Computed values

We ran GGA-PBEsol on Cd1 Pb1 S1 Se1 in #187 (remark: doubtful: it includes the strain energy of another functional's geometry) and found that its heat of formation is -0.32 eV per atom.